compound & case & theory & remark & highest average absolute ⁶⁷Zn quadrupole coupling constant C_Q of 8 quenched models [MHz] & 1σ sample-to-sample spread in the mean absolute ⁶⁷Zn quadrupolar coupling constant C_Q across 8 quenched samples [MHz] & gallium-71 mean absolute C_Q (average of 8 quenched samples) [MHz] & average magnitude of the ⁷¹Ga quadrupole coupling constant C_Q, minimum of 8 quenched samples [MHz] & average magnitude of the ⁷¹Ga quadrupole coupling constant C_Q, maximum of 8 quenched samples [MHz] & 1σ quench-to-quench scatter of the mean absolute C_Q of ⁷¹Ga (8 quenched samples) [MHz] \\
\hline
non-crystalline In–Ga–Zn oxide with [In]:[Ga]:[Zn] = 1:3:6 & defect-free & r2SCAN with semicore states & such values missed their lab check; a learned potential made the glass & 25.3 & 1.4 & 17.6 & 15.4 & 20.7 & 2.2 \\